Calculated properties

gas-phase dissociation IrCp(C2H4)(CO)⁻ → Ir(C2H4)(CO) + Cp⁻ by ωB97M-V//ωB97X-D3(BJ) (remark: not checked against measurements; the ion is at best metastable; a dipole-bound anion wouldn't show in this basis) => ΔE_diss(0 K) 1.90 eV